DFT results

* Rb5O2F [Cmcm]: r²SCAN formation energy -1.46 eV per atom
* chalcopyrite MgSnAs2 [I-42d]: HSE06+D3 formation energy -0.35 eV per atom
* Be15Ge16BiP32 [P-4]: HSE06 formation energy -0.27 eV per atom
* Rh2Pd13 [P-3m1]: PBEsol formation energy 0.01 eV per atom